First-principles data

DFT (r2SCAN) gives a neutral Ni interstitial in HfNiAl5 (P4/mmm) (28-atom cell) a density of states within about 0.4 eV of the Fermi level of 0.351 states/eV per atom.